Q: What does HSE06 give for the Hf–Sc complex (Hf_Al–Sc_Al) in wurtzite aluminium nitride (charge -1, spin 1, about Cs symmetry, nucleus: Al with 4 N at 1.84 to 1.89 Å, 3.24 Å from the atom with the most spin, mean of 2 alike)?
A: The ²⁷Al CQ is 2.71 MHz, the quadrupole asymmetry parameter is 0.80, the N↑ − N↓ in the atom's Voronoi cell is 0.011 electrons, the PAW-sphere s spin population of the atom is 0.003 electrons, the local p-channel spin population (PAW-sphere projection) is 0.004 electrons and the atomic d spin population ρd (PAW sphere) is 0.001 electrons.